{"formula": "rhombohedral CdHg6Te7", "sg": "R3m", "case": "neutral Te-site vacancy (V_Te) (site 2 of 7), 42-atom supercell, referenced to the pure elements", "xc": "r²SCAN", "remark": "doubtful: it includes the strain energy of another functional's geometry", "formation energy [eV]": 1.4}
{"formula": "tetragonal MnNi5P", "sg": "P4/mmm", "case": "neutral P-site vacancy (V_P), cell size N_atoms = 28", "xc": "r²SCAN", "mean outward shift of the defect site's first shell of neighbours [Å]": -0.061, "largest shift of a host atom [Å]": 0.061}
{"formula": "orthorhombic ordered Sc0.5In0.375Al0.125N", "sg": "Pmm2", "case": "C dopant on a N site (C_N) (site 3 of 6), on 1 of 16 sublattice sites", "xc": "r²SCAN", "lattice constant a [Å]": 3.205, "lattice constant b [Å]": 6.442, "lattice constant c [Å]": 8.973, "mean distance from the doped site to its 6 nearest neighbours [Å]": 2.277, "change in volume per atom [%]": 0.698}
{"formula": "rhombohedral Rb2InBiBr6", "sg": "R3", "xc": "PET-MAD-S 1.6 (machine-learned potential)", "shear modulus (Hill average) [GPa]": 5.66, "Young's modulus (Hill average) [GPa]": 14.97, "elastic constant C11 [GPa]": 23.11, "elastic constant C12 [GPa]": 13.18, "elastic constant C13 [GPa]": 10.42, "elastic constant C33 [GPa]": 15.82}
{"formula": "tetragonal Ca2Ga2Al5", "sg": "P4/mmm", "xc": "HSE", "density of states within about 0.4 eV of the Fermi level [states/eV per atom]": 0.274}
{"formula": "monoclinic SrCu12", "sg": "C2/m", "case": "neutral Cu-site vacancy (V_Cu) (12-fold site), cell size N_atoms = 26", "xc": "BEEF-vdW", "density of states within about 0.4 eV of the Fermi level [states/eV per atom]": 0.327}
{"formula": "rhombohedral ordered In0.25Ga0.75P0.25As0.75", "sg": "R3m", "xc": "SOGGA", "remark": "doubtful: it includes the strain energy of another functional's geometry", "formation energy [eV per atom]": -0.2}
{"formula": "ScAu3O6", "sg": "P-1", "case": "Pt substituting for Au (site 1 of 3), 1 in 9", "xc": "B3LYP", "remark": "doubtful", "theoretical widest gap near the Fermi level [eV]": 1.771}
{"formula": "211 MAX phase Ta2AlC", "case": "Ge dopant on an Al site (Ge_Al), on 1 of 8 sublattice sites", "xc": "GGA-PBEsol", "substitution energy [eV]": 0.3}
{"formula": "tetragonal PdCu2In", "sg": "P4/mmm", "case": "neutral Cu-site vacancy (V_Cu), cell size N_atoms = 32", "xc": "GGA-PBEsol", "density of states within about 0.4 eV of the Fermi level [states/eV per atom]": 0.355}
{"formula": "rhombohedral CoCu (10-11)", "sg": "R-3m", "case": "d_slab = 8.5 Å", "xc": "HSE", "magnetic moment [μB per atom]": 1.0}
{"formula": "tetragonal Nb3WCo2", "sg": "P4/mmm", "xc": "optB88-vdW", "remark": "doubtful: the result may owe much to the strain of another method's geometry", "magnetic moment [μB per atom]": 0.5}